Calculated properties

amorphous InGaZnO4 of low density (4.75 g/cm³), O atom (bonded to 1 In, 1 Ga and 1 Zn; 3.80 Å from the defect) at an O vacancy holding two H (charge +2; as one H on metal and a hydroxyl; the missing O was bonded to 1 In and 3 Zn; nearest metals Zn at 1.9 Å, In at 1.9 Å, Zn at 2.0 Å, Zn at 3.1 Å and Zn at 3.2 Å)
functional: HSE06 on r2SCAN geometries
remark: such values missed their lab check; a learned potential made the glass
electric quadrupole coupling constant C_Q of the O-17 nucleus: 4.37 MHz